Calculated properties

Crystal & Space group & Theory & Calculated band gap [eV] & observed \\
\hline
La$_2$Pd$_6$Si & No. 225 & r²SCAN & 0.00 & - \\
RbK₂GaO(O₂)₂ & Cmc2₁, orthorhombic & HSE & 4.28 & - \\
Cu$_{15}$Sb$_4$SiTe$_{20}$ & No. 82 & r²SCAN & 0.00 & - \\
Cr$_2$(TeO$_3$)$_3$ & No. 165 & r²SCAN & 1.96 & - \\
Gd$_2$NH$_3$ & No. 122 & HSE & 2.24 & - \\
CsAg2I3 & Cmcm & HSE & 3.31 & - \\
CaGe2O5 & Pbcn & HSE & 4.36 & - \\
Li$_5$Cd$_2$N$_3$ & No. 166 & HSE & 0.64 & - \\
Mg$_4$In$_4$SiTe$_{12}$ & No. 5 & HSE & 1.46 & - \\
WFeSi & No. 216 & HSE & 0.58 & - \\
LiTaO$_2$ & No. 194 & G0W0 with spin-orbit coupling & 2.62 & - \\
Y₃BeBS₇ & P6₃, hexagonal & DD-r²SCANH with spin-orbit coupling & 2.93 & - \\
Sr3V2O8 & R-3 & HSE & 5.35 & Sr3V2O8 (rhombohedral, R-3m): optical gap 3.85 eV (fundamental absorption boundary, optical absorption) \\
Mg$_7$Al$_{22}$O$_{40}$ & No. 5 & HSE & 6.38 & - \\
Nb2O2F3 & C2/c & r²SCAN+rVV10 & 0.31 & - \\
ordered GaSb$_{0.5}$As$_{0.5}$ & No. 33 & HSE & 1.07 & GaSb0.5As0.5 (alloy, F-43m): band gap 0.81 eV \\
KAgGeF$_6$ & No. 149 & QSGW & 9.36 & - \\
YAgBr$_2$Cl$_2$ & No. 65 & HSEsol & 3.59 & - \\
La$_8$Ta$_6$SiTeO$_{32}$ & No. 1 & r²SCANh & 4.69 & - \\
LiCa$_6$Mg$_4$ScS$_{12}$ & No. 5 & DD-RSH-CAM & 3.99 & - \\
Fe$_9$O$_{14}$ & No. 14 & r²SCAN+U & 0.39 & - \\
Si$_{16}$S$_{31}$ & No. 1 & HSE & 3.14 & - \\
Zr$_8$O$_{15}$H$_2$ & No. 25 & DD-r²SCANH with spin-orbit coupling & 3.73 & - \\
Mo$_2$Te$_3$ & No. 12 & r²SCAN+rVV10 & 0.00 & - \\